{"formula": "MnV(PO4)2", "sg": "#1", "xc": "r2SCAN+U", "shear modulus μ [GPa]": 53.2, "Young modulus [GPa]": 141, "Poisson coefficient": 0.33, "density [g/cc]": 3.36, "bulk modulus (K) [GPa]": 136, "A^U": 0.37}
{"formula": "Na2CoSe2", "sg": "#72", "xc": "r²SCAN", "shear modulus μ [GPa]": 13.2, "Young modulus [GPa]": 34.6, "Poisson coefficient": 0.32, "density [g/cc]": 3.81, "bulk modulus (K) [GPa]": 31.2, "A^U": 0.52}
{"formula": "BaYAgO3", "sg": "#11", "xc": "r²SCAN", "shear modulus μ [GPa]": 20.7, "Young modulus [GPa]": 57.8, "Poisson coefficient": 0.39, "density [g/cc]": 5.70, "bulk modulus (K) [GPa]": 89.0, "A^U": 1.9}
{"formula": "PdCrF6", "sg": "P-1", "xc": "r2SCAN+U", "shear modulus μ [GPa]": 33.0, "Young modulus [GPa]": 81.2, "Poisson coefficient": 0.23, "density [g/cc]": 4.72, "bulk modulus (K) [GPa]": 47.0, "A^U": 3.0}